ZrAuGa (P6_3mc) by GGA-PBEsol -> elastic constant C33 185.1 GPa, elastic constant C44 76.89 GPa, Drude plasma energy (mean over directions) 2.597 eV, Drude plasma energy (in the basal plane) 2.746 eV, Drude plasma energy (along c) 2.272 eV, resistivity times mean free path, ρλ (mean over directions) 30.98 10⁻¹⁶ Ω m²
YbPt2Si2 (I4/mmm) by r²SCAN (remark: doubtful: the average over energy may be far from the value at the Fermi level itself, and can even change the other way) -> density of states within about 0.2 eV of the Fermi level 1.195 states/eV per atom
Al2BPAs2 (P3m1), at a pressure of 3 GPa by HSE -> calculated band gap 1.2 eV
AlBNAs (R3m) by r²SCAN -> hole mass (harmonic mean over directions) 0.297 m_e
Pb6MgSe7 (I4/mmm) by optB88-vdW -> calculated smallest direct gap 0.664 eV
Ba2MnTeO6 (Fm-3m), biaxial ε_∥ = +1.5%, (001) plane by PBE0 (remark: not the ground state) -> net magnetic moment 0.5 μB/atom
B1 indium monoarsenide, uniaxially strained by -1.5% along [110] by OFR2 -> density of states within about 0.2 eV of the Fermi level 0.551 states/eV per atom, mean Fermi velocity 7.955 10⁵ m/s, energy relative to the unstrained cell 1.766 meV/atom, uniaxial stress, positive in tension -1.348 GPa
In6P4SbAs (Cm), -1.5% biaxial strain in the (010) plane by r2SCAN0 -> calculated smallest direct gap 1.480 eV
Al4P3As (Amm2), biaxial ε_∥ = -1.5%, (010) plane by GGA-PBEsol -> calculated band gap 1.1 eV
Al5As4Sb (I-4), -1.6% uniaxial strain along [001] by GGA-PBEsol -> lowest optical phonon at the zone centre (negative if imaginary) 93.67 cm⁻¹, mean lattice thermal conductivity at 300 K 35.93 W/(m K), lattice thermal conductivity across the c axis at 300 K 36.78 W/(m K), lattice thermal conductivity along the c axis at 300 K 34.24 W/(m K), mean lattice thermal conductivity at 300 K with a single isotope of each element 36.25 W/(m K)
Mg3ZnO4 (R-3m) by DFT-LDA -> calculated smallest direct gap 3.392 eV
CsScO2 (P6_3/mmc) by r²SCAN -> calculated band gap 2.9 eV
SnSiO4 (Cmmm), at a pressure of 5 GPa by HSE -> calculated band gap 4.5 eV
CsKSb2SSe3 (P1) by HSE -> calculated band gap 2.3 eV
Cs3LiMoWO8 (P3m1) by GGA-PBEsol -> volume 20 Å³/atom
Cs3RbPd2H8 (P-4) by GGA-PBEsol -> formation energy -0.3 eV/atom
K2SeSO5 (P1) by HSE -> formation energy -1.4 eV/atom
Ga5AlP4As2 (P3m1), +2% uniaxial strain along [11-20], other dimensions held by M06-SX -> calculated smallest direct gap 1.616 eV
In3Al4P4As3 (R3m), at a pressure of 1 GPa by HSE -> lowest optical phonon at the zone centre (negative if imaginary) 34.83 cm⁻¹
TiNbMoAl (P4mm) by HSE -> elastic Debye temperature 461.5 K
In3BP4 (P-4m2) by r2SCAN0 -> calculated smallest direct gap 1.770 eV
magnesium germanium nitride (MgGeN2) (I-42d) by r²SCAN -> hole mass (harmonic mean over directions) 0.591 m_e, shear modulus (Hill average) 87.73 GPa, Young's modulus (Hill average) 223.4 GPa, elastic constant C11 257.0 GPa, elastic constant C12 103.6 GPa, elastic constant C13 141.9 GPa
Pb2ZnI6 (P-31m) by rVV10 -> elastic constant C13 10.47 GPa, elastic constant C33 23.42 GPa, elastic constant C44 4.78 GPa, Poisson's ratio (Hill average) 0.327
SiCN2 (Pmn2_1), biaxial ε_∥ = +1%, (001) plane by HSE -> calculated smallest direct gap 3.480 eV